DFT results

NiSi3Sr [I4mm, No. 107]
functional: r2SCAN meta-GGA
DOS near EF (about ±0.4 eV): 0.309 states/eV per atom

F8MgY2 [C2/m, No. 12], (110) slab, 11.0 Å film
functional: HSE06 hybrid DFT
surface energy: 1.02 J/m²

B3FeMn [Cmcm, No. 63]
functional: r2SCAN meta-GGA
lattice parameter a: 2.938 Å
unit-cell parameter b: 17.94 Å
c lattice constant: 2.945 Å
calculated density: 6.128 g/cm3
average nearest-neighbor distance ⟨dNN⟩: 1.909 Å
smallest interatomic separation: 1.711 Å

B2 InY, Hf substitutional on Y (Hf_{Y}), 1 in 16
functional: HSE06 hybrid DFT
remark: doubtful: it includes the strain energy of another functional's geometry
substitutional energy: 1.49 eV

BaFMgP [P4/nmm, No. 129], (100) slab, 8.6 Å film
functional: HISS+SOC
remark: doubtful: it includes the strain energy of another functional's geometry
surface energy: 0.83 J/m²

Ba2Ga3Ge [P6/mmm, No. 191]
functional: r2SCAN meta-GGA
enthalpy of formation: -0.63 eV/atom

Ge7Ta10 [P-31m, No. 162], (11-20) slab, 7.7 Å film
functional: optB88-vdW
DOS near EF (about ±0.2 eV): 0.525 states/eV per atom

Mg4GaSn3 [P4/mmm], neutral Ga-on-Mg antisite (13-fold site), 32-atom cell
functional: HSE06 hybrid DFT
remark: doubtful
DOS near EF (about ±0.4 eV): 0.389 states/eV per atom